Simulation summary

At the PET-OMAD-S (machine-learned potential) level, rhombohedral ordered Cs₀.₅Na₀.₅Cl in R3̄m (-1.5% biaxial strain in the (0001) plane) shows a total energy per atom referenced to zero strain of 1.125 meV per atom and an average in-plane stress (σ_xx + σ_yy)/2 (tensile > 0) of -0.402 GPa.